Formula & Space group & Method & Result \\
\hline
LaNCl & C2/m & r2SCAN+rVV10 & shear modulus G 22 GPa; elastic modulus 56 GPa \\
Fe2RhSi & P4/nmm & r²SCAN & max. atomic moment 2.95 Bohr magnetons; volume magnetization μ0M 1.25 T; absolute DOS spin polarization at EF 43 %; min(E_non-FM) − EFM 55.5 meV per magnetic atom \\
EuGd2Se4 & I-42d & GGA-PBE & density ρ 7.40 g/cc; E_hull (compound itself excluded from the hull) 6 meV/atom; atomisation energy per atom 4.77 eV atom⁻¹ \\
MgMoO3(SeO3) & P213 & HSE & heat of formation -1.77 eV atom⁻¹ \\
SbSCl7 & P-1 & r2SCAN+D4 & heat of formation -0.65 eV atom⁻¹ \\
Na2HfSe3 & C2/m & r²SCAN & volume per atom 23.7 A^3/atom \\
Ni3CoO4 & R-3m & r²SCAN & computed energy gap 0.96 eV \\
MnTl2Bi2 & Ibam & r²SCAN & density ρ 9.87 g/cc; E_hull (compound itself excluded from the hull) 89 meV/atom; atomisation energy per atom 2.34 eV atom⁻¹; DOS at the Fermi level 0.42 per eV per atom \\